DFT results

a short-circuited TiN(111)/ZrO2(001)/TiN(111) capacitor with a polar Pca2_1 film and Ti-terminated electrodes (8 cation planes thick, rock-salt TiN strained to fit the film, abrupt single-domain model, polarization counted from cubic fluorite, with 1/2 O added and 1/2 H added for each outermost cation at its top interface, polarized toward the top interface) was studied in RPBE on r2SCAN+rVV10 geometries (remark: not checked against measurements; includes any change in the interface's reconstruction), where its energy change from the stoichiometric interface relative to O2 and H2 at 0 K, uncorrected equals -5.22 eV per OH added.